revPBE run on Na2W2O7 [Cmce, #64] (remark: of the electrons alone, at long wavelengths) finished: optical index n = 1.75, birefringence magnitude = 0.228
B3LYP run on calcite CaCO3 [R-3c] (remark: of the electrons alone, at long wavelengths) finished: optical index n = 1.59, birefringence magnitude = 0.160; vs measured: refractive index = 1.59 (293 K), size of the birefringence = 0.17 (calcite, single crystal, visible light)